First-principles data

With DFT-HSE06, we obtain for the (010) surface plane of YS<sub>2</sub> (yttrium disulfide) (C2/m, #12) (6.4 Å thick film) an ionization energy of 5.20 eV.